First-principles data

| crystal | space group | case | experiment | method | remark | result |
|---|---|---|---|---|---|---|
| Ba$_{2}$Cu$_{3}$AgO$_{4}$ | C2/m | under uniaxial strain of +2% in the [010] direction | - | DFT-PBEsol | - | static dielectric constant κ 17.8 |
| MgCu$_{2}$In$_{2}$S$_{5}$ | Cm | biaxially strained by +1.5% in the (010) plane | - | DFT-PBEsol | - | cell volume per atom 21.5 Å³ per atom |
| InAlN$_{2}$ | R3m | biaxially strained by +3% in the (10$\bar{1}$0) plane | Al0.5In0.5N (alloy, wurtzite, P63mc): optical gap 2.56 eV (film, sputtered on sapphire, degenerate n-type 10^20-10^21 cm-3, Burstein-Moss shifted) | vdW-DF-C09 | - | calculated VBM–CBM gap 0.58 eV |
| Cd$_{2}$ZnS$_{3}$ | P6$_{3}$mc | - | - | PET-OMat-S (machine-learned potential) | - | cell volume per atom 24.1 Å³ per atom |
| W$_{4}$SeTe$_{7}$ | Cm | - | - | evGW@r²SCAN | - | calculated VBM–CBM gap 1.34 eV |
| WRu2Si | P4/mmm | - | - | DFT-r2SCAN | - | Debye temperature derived from elastic moduli 487.6 K |
| MgHgS2 | R-3m | -0.5% biaxial strain in the (0001) plane | - | DFT-PBEsol | - | lowest optical-branch frequency at the BZ center (negative for an imaginary mode) 82.72 cm-1; ⟨ε$_{∞}$⟩ 6.085; direction-averaged n(0) 2.467; refractive index difference n$_{e}$ − n$_{o}$ 0.916 |
| Zn$_{3}$InO$_{4}$ | I$\bar{4}$2m | - | - | r²SCAN+rVV10 | - | electronic density of states near the Fermi level (within about 0.2 eV) 0.131 states/eV per atom |
| BaMg$_{2}$Au | Cmcm | - | - | DFT-r2SCAN | - | formation energy -0.48 eV per atom |
| YAg$_{4}$Al | F$\bar{4}$3m | - | - | optB88-vdW | doubtful: the average over energy may be far from the value at the Fermi level itself, and can even change the other way | electronic density of states near the Fermi level (within about 0.2 eV) 0.197 states/eV per atom |
| thiogallate-type CdAl$_{2}$S$_{4}$ | - | - | - | DFT-PBEsol | doubtful | orientationally averaged effective hole mass (harmonic average) 2.123 m_e |
| Cs$_{4}$SiGeS$_{6}$ | Cm | at a pressure of 4 GPa | - | SCAN | - | calculated E$_{g}$^dir 3.048 eV |